First-principles data

Li₃Ga₂ (space group R-3m, no. 166) by GGA-PBEsol -> product of λ and the phonons' mean square energy 216 meV², logarithmic mean energy of the phonons that couple 17.9 meV